Formula & Space group & System & Theory & Mean Fermi velocity [×10⁵ m/s] \\
\hline
h-HfPRu & - & r2SCAN-relaxed structure & r²SCAN+SOC & 2.98 \\
La2Cu2In & P4/mbm & r2SCAN structure & r2SCAN & 4.08 \\
B$_2$C$_2$Y & P4/mbm, tetragonal & r2SCAN-relaxed structure & r²SCAN+SOC & 8.23 \\
Rb2Au3Tl & Pmma & r2SCAN structure, axes a < b < c & PBEsol & 6.51 \\
Al$_2$CMo$_3$ & P4$_1$32, cubic & r2SCAN-relaxed structure & r²SCAN+SOC & 2.16 \\
ZrNiAl-type LaPtSn & - & r2SCAN-relaxed structure & r²SCAN+SOC & 3.99 \\
Nb5Sb4 & I4/m & r2SCAN structure & r2SCAN & 3.80 \\
AgSb$_3$Zr$_5$ & P6$_3$/mcm, hexagonal & r2SCAN-relaxed structure & r2SCAN & 3.85 \\
AsNiRh & P4/nmm, tetragonal & r2SCAN-relaxed structure & LAK & 6.55 \\
CrP$_2$ & C2/m, monoclinic & r²SCAN geometry, b < c < a setting & HSE06 & 4.20 \\
Mg5Ga2 & Ibam & r2SCAN structure, axes c < a < b & LAK & 8.65 \\
LaPd$_5$ & P6/mmm, hexagonal & r2SCAN-relaxed structure & r²SCAN+SOC & 3.70 \\